Computed values

At the RPBE on rescaled r²SCAN geometries level, P trapped at a vacancy of Ti in TiSi2 (space group Fddd) (remark: not checked against measurements; a lower, broken-up form of the interstitial isn't counted) shows a log10 of the vacancies per host atom needed to trap half of the P (100 °C) of -30.2, a log10 of the vacancies per host atom needed to trap half of the P (400 °C) of -16.8 and a log10 of the vacancies per host atom needed to trap half of the P (800 °C) of -10.6.